Computed values

LiCeSnBr6 [No. 163] was studied in HSE06 hybrid DFT, where its largest sphere-integrated Ce moment magnitude equals 0.99 Bohr magnetons. Within HSE06 hybrid DFT, Rb2KCeF6 [P21/c] is found to have a largest sphere-integrated Ce moment magnitude of 0.93 Bohr magnetons. hollandite KIr4O8 [No. 87] was studied in HSE06 hybrid DFT, where its largest sphere-integrated Ir moment magnitude equals 0.35 Bohr magnetons and its largest sphere-integrated O moment magnitude equals 0.23 Bohr magnetons. RbNiPaTe3 [No. 11] was studied in HSE06 hybrid DFT, where its largest sphere-integrated Ni moment magnitude equals 0.87 Bohr magnetons and its largest sphere-integrated Pa moment magnitude equals 0.73 Bohr magnetons. Within HSE06 hybrid DFT, Cu4Mg2V6O21 [P1] is found to have a largest sphere-integrated Cu moment magnitude of 0.76 Bohr magnetons. LaNiO2 [No. 123] was studied in HSE06 hybrid DFT, where its largest sphere-integrated Ni moment magnitude equals 1.03 Bohr magnetons. Within HSE06 hybrid DFT, KAgHF6 [No. 1] is found to have a largest sphere-integrated Ag moment magnitude of 0.42 Bohr magnetons and a largest sphere-integrated F moment magnitude of 0.19 Bohr magnetons. RaHgF5 [No. 71] was studied in HSE06 hybrid DFT, where its largest sphere-integrated Hg moment magnitude equals 0.36 Bohr magnetons and its largest sphere-integrated F moment magnitude equals 0.18 Bohr magnetons.